Computed values

compound, case, functional, remark, out-of-plane IR intensity per cell [km/mol]
(101)-oriented alpha-cristobalite SiO₂ with 4.9 Q3 Si-OH surface sites per nm², "band of the O-H stretch of OH bonded to Si (one mode per cell) at the reacting site after the step O-H* + MoCl5 → O-MoCl4* + HCl, 1.6 nm² per periodic cell", rev-vdW-DF2, not checked against measurements; the product may have lower forms, 7.3